SCAN+rVV10 predicts that VMoFe2 [P4/mmm] has a density of states within about 0.2 eV of the Fermi level of 0.464 states/eV per atom and a mean Fermi velocity of 4.054 10⁵ m/s. HSE predicts that a (100) thin film of TiPt₃ (approximately 8 Å thick, with Ni on the outermost Pt sites) (remark: doubtful: this k-mesh is coarse for a metal) has a work function of 3.97 eV. DFT-LDA gives Ir₂P₃N [P2₁] an electron effective mass of 1.34 m_e. HSE gives Ti16Cu2Ag9 [C2/m] (far pair) (remark: doubtful: it includes the strain energy of another functional's geometry) an interaction energy of the pair (negative for attraction) of 0.164 eV. GAM predicts that S on the I site (SI) (site 2 of 2) in ordered NaBr₀.₂I₀.₈ [I4/mmm] (1 in every 12 substituted) has a net spin moment of the cell of 1 μB and a largest spin moment on one atom of 0.495 μB. r2SCAN+D3(BJ) predicts that a 2D sheet of ordered Hf₀.₇₅Ti₀.₂₅SSe [Cm] (2 layers thick) has an electron effective mass of 0.52 m_e. PBEsol+DMFT gives Pt2PdNi5 [R3m] a largest lasting moment of a d shell in the paramagnet of 0.539 μB and a largest instantaneous moment of a d shell of 1.064 μB. HSE gives Sn on the Ga site (SnGa) in Be₂CuGaS₄ [I4̄2m] (1 in every 4 substituted) (remark: doubtful: it includes the strain energy of another functional's geometry) a substitution energy of 2.78 eV.